Simulation summary

SnBr2 in Pnma; r²SCAN+rVV10; ⟨q_Bader⟩(Sn): 1.19 e; ⟨q_Bader⟩(Br): -0.59 e
Ni2ScCaSi4 in Amm2; r2SCAN (remark: metallic, and in good metals electrons carry most of the heat); K/μ: 1.89; longitudinal wave velocity: 6.96 km s⁻¹; transverse acoustic velocity: 3.88 km s⁻¹; average sound velocity: 4.32 km s⁻¹; characteristic Debye temperature Θ: 514 K; minimum lattice thermal conductivity κ_min: 1.3 W/(m K)
SrZnSnP2O8 in P-1; r2SCAN; bulk modulus K: 43 GPa
Pd2Rh4Sc2B in I4/mmm; r2SCAN; site-resolved magnetic moment (Sc): -0.04 μB; site-resolved magnetic moment (Rh): 0.23 μB; site-resolved magnetic moment (Pd): 0.14 μB
PdAgS4 in P2/c; r2SCAN; interband part of Im ε(ω) at a photon energy of 0.5 eV: 18; interband part of Im ε(ω) at a photon energy of 0.75 eV: 6.5; interband part of Im ε(ω) at a photon energy of 1 eV: 3.4; interband part of Im ε(ω) at a photon energy of 1.25 eV: 3.6; interband part of Im ε(ω) at a photon energy of 1.5 eV: 7.0; interband part of Im ε(ω) at a photon energy of 2 eV: 8.3
Zn2NiY2 in C2/m; r2SCAN; Y 4d partial density of states at the Fermi level per eV per Y atom: 1.01; Ni 3d partial density of states at the Fermi level per eV per Ni atom: 0.32; Zn 3d partial density of states at the Fermi level per eV per Zn atom: 0.011
MnFr2Se2 in Ibam; r²SCAN+rVV10; calculated band gap: 2.07 eV
Sr3Cs4Br10 in I4/mmm; r²SCAN+rVV10; bulk modulus K: 18 GPa
SiO2 in P6_322; r2SCAN; in-plane (ab) hole effective mass: 5.0 m_0; hole effective mass along [001]: 1.4 m_0
Ca2H4F13As in P4_322; r2SCAN; abs(CQ) for As: 10.9 MHz; As NQR frequency ν_NQR (highest line): 5.91 MHz
LuLiRb2Cl6 in Fm-3m; HSE06; calculated band gap: 6.74 eV
t-Fe3B in I-4; r2SCAN; shortest Fe–B distance: 2.12 Å
VYGe3 in P6_3/mmc; r2SCAN; solar absorptance of an opaque sample: 46 %; daylight transmittance of a 10 nm film: 14 %; bandwidth of hyperbolic dispersion: 0.00 eV; absorptive part ε2 of the interband dielectric function averaged from 800 to 2500 nm: 20
Hf4Sc3 in P6_3/m; r2SCAN; ħω_p: 2.24 eV; √⟨v_F²⟩: 2.05 ×10⁵ m/s; product of electrical resistivity ρ and carrier mean free path λ: 21.9 ×10⁻¹⁶ Ω m²; min. plasma freq.: 2.10 eV; largest principal value of ωp: 2.31 eV; product of bulk resistivity and mean free path (ρ0λ) along the optimal axis: 21.4 ×10⁻¹⁶ Ω m²
SrH4S3 in Pmc2_1; r²SCAN+rVV10 shifted to the HSE06 gap; direct optical absorption onset E_onset at 1 μm⁻¹: 5.17 eV; calculated optical absorption onset relative to Eg: 0.22 eV; direct optical absorption onset E_onset at 10 μm⁻¹: 5.38 eV; α_dir(589 nm): 0.00 per μm; ideal solar cell efficiency η (thickness L = 0.5 μm, direct absorption): 0.0 %
AmCo4O8 in C2/m; HSE06; calculated minimum vertical gap between the valence and conduction bands: 0.73 eV
FeAlB in Pmma; r2SCAN; volume per atom: 9.7 Å^3/atom
HfNa2GeTe4 in P2/m; HSE06; calculated minimum vertical gap between the valence and conduction bands: 0.85 eV; calculated electronic band gap Eg with SOC included: 0.66 eV; calculated lowest direct energy gap with spin–orbit effects: 0.77 eV
ULa2Tl3Te6 in C2/m; r²SCAN+rVV10; spacing between the uppermost valence band and the next one of like spin: 0.00 eV
Ga3PdSc in Pm-3m; r2SCAN; Sc 3d partial density of states at the Fermi level per eV per Sc atom: 0.77; Pd 4d partial density of states at the Fermi level per eV per Pd atom: 0.31; Ga 4s partial density of states at the Fermi level per eV per Ga atom: 0.046; Ga 4p partial density of states at the Fermi level per eV per Ga atom: 0.25
TaHfInO6 in P-31c; r2SCAN; stiffness matrix element C11: 354 GPa; stiffness matrix element C12: 162 GPa; stiffness matrix element C13: 115 GPa; stiffness matrix element C33: 202 GPa; stiffness matrix element C44: 78.5 GPa; stiffness matrix element C15: -3.5 GPa
NbLi2I6 in R-3; r²SCAN+rVV10; site-resolved magnetic moment (Nb): 0.80 μB
Pt3Ca2Si in R-3m; r2SCAN; real part of the dielectric function at 633 nm: -8.8; imaginary part of the dielectric constant at a wavelength of 633 nm: 16
Al5PdRhBa in Imm2; r2SCAN; stiffness matrix element C11: 132 GPa; stiffness matrix element C12: 50.9 GPa; stiffness matrix element C13: 25.6 GPa; stiffness matrix element C22: 157 GPa; stiffness matrix element C23: 45.3 GPa; stiffness matrix element C33: 87.6 GPa
NpK4O5 in P-1; HSE06; calculated minimum vertical gap between the valence and conduction bands: 4.00 eV
Ga2Sr3N4 in C2/c; r2SCAN; stiffness matrix element C46: 13.3 GPa
Ni2TaHf3 in Fmm2; r2SCAN; DOS(EF) (with SOC): 0.77 per eV per atom; SOC-corrected cohesive energy: 6.08 eV atom⁻¹
TiCe2Ca3As6 in C2/m; r2SCAN; distance to the convex hull: 39 meV per atom; E_coh per atom: 4.38 eV atom⁻¹; ρ: 5.00 g cm⁻³
CuPdSrAs2 in P4/nmm; r2SCAN; ħω_p: 4.12 eV; √⟨v_F²⟩: 5.28 ×10⁵ m/s; product of electrical resistivity ρ and carrier mean free path λ: 16.6 ×10⁻¹⁶ Ω m²; min. plasma freq.: 3.48 eV; largest principal value of ωp: 4.40 eV; product of bulk resistivity and mean free path (ρ0λ) along the optimal axis: 14.8 ×10⁻¹⁶ Ω m²
Ni5ZrSc4 in P4/mmm; r2SCAN; ħω_p: 5.41 eV; √⟨v_F²⟩: 4.97 ×10⁵ m/s; product of electrical resistivity ρ and carrier mean free path λ: 8.72 ×10⁻¹⁶ Ω m²; min. plasma freq.: 5.21 eV; largest principal value of ωp: 5.51 eV; product of bulk resistivity and mean free path (ρ0λ) along the optimal axis: 8.19 ×10⁻¹⁶ Ω m²
Zr6Cu5Zn in Immm; r2SCAN; ħω_p: 3.42 eV; √⟨v_F²⟩: 3.97 ×10⁵ m/s; product of electrical resistivity ρ and carrier mean free path λ: 17.8 ×10⁻¹⁶ Ω m²; min. plasma freq.: 3.34 eV; largest principal value of ωp: 3.47 eV; product of bulk resistivity and mean free path (ρ0λ) along the optimal axis: 17.4 ×10⁻¹⁶ Ω m²
VZnO3 in P-1; HSE06; calculated minimum vertical gap between the valence and conduction bands: 2.84 eV